Computed values

Ti at the Σ3 symmetric tilt boundary with (112) boundary plane and [1$\bar{1}$0] tilt axis in fcc Al, area per solute atom of 0.78 nm² by RPBE (remark: the same calculation in r2SCAN missed its lab check; may depend on the cell's size) → minimum segregation energy over all sites, relative to a substitutional site in bulk Al (negative if bound) -0.12 eV
Si at the Al(111)/TiN(111) coincidence interface with Ti-terminated TiN, most open Al site, solute density 1/0.90 nm⁻², coincidence cell 13:12, twist 16.1°, ε(TiN) = -1.7%, -1.7% by DFT (r2SCAN) (remark: not checked against measurements; an idealized interface, with no sites tried inside the TiN) → solute segregation energy, referenced to a substitutional site in bulk Al (negative values favour segregation) -0.63 eV